rSCAN run on ordered Ba0.5Sr0.5O (#123) (remark: doubtful: it includes the strain energy of another functional's geometry) finished: energy of mixing from SrO and BaO in the Fm-3m structure = 57.96 meV/atom